Computed values

r2SCAN+rVV10 run on ZrTi₂S₆ [C2/m] finished: net moment = 0.00 μB/atom
r2SCAN run on Y2Pd6B [P4/mmm] finished: spin polarisation of the current, negative for the minority spin = 0.0 %, lowest plasma frequency of any direction = 1.87 eV, highest plasma frequency of any direction = 3.49 eV, resistivity times mean free path = 22.1 10⁻¹⁶ Ω m², resistivity times mean free path, along the best axis = 17.0 10⁻¹⁶ Ω m², resistivity times mean free path, along the worst axis = 54.7 10⁻¹⁶ Ω m²
r2SCAN+rVV10 run on LiSc(SO4)2 [P-4] finished: net moment = 0.00 μB/atom
r2SCAN, from the optical spectrum run on TlHfS₂ [P6₃/mmc] finished: plasma energy of the free electrons = 3.47 eV
r2SCAN, from the optical spectrum run on NaMo₂S₄ [Pnnm] finished: plasma energy of the free electrons = 1.94 eV
r2SCAN+rVV10 run on KBeBO₃ [P6₃/m] finished: net moment = 0.00 μB/atom
r2SCAN+D4 run on alpha-TiNBr [Pmmn] finished: hole mass in the lightest direction = 0.21 mₑ, holes' distance to the next band at their edge = 0.22 eV, mean electron mass within the layers = 0.28 mₑ
r2SCAN run on Na6SnSb [P3m1] (remark: the magnetic order is undecided) finished: largest atomic moment = 0.11 μB, magnetisation = 0.01 T, size of the spin polarisation at Fermi level = 8 %